Computed values

hybrid DFT (HSE06) gives the S_C–Mg_C pair in cubic diamond (carbon) (charge -1, spin 1/2, about Cs symmetry, nucleus: C with 3 C at 1.47 to 1.52 Å and 1 Mg at 1.80 Å, 2.61 Å from the atom with the most spin) (remark: this charge is never the stable one; probably depends on the cell's size) a principal ¹³C hyperfine value (smallest in size) of 22.5 MHz, a principal ¹³C hyperfine value (middle in size) of 23.0 MHz, a principal ¹³C hyperfine value (largest in size) of 29.5 MHz and a core-polarization part of the isotropic ¹³C hyperfine coupling of -1.63 MHz.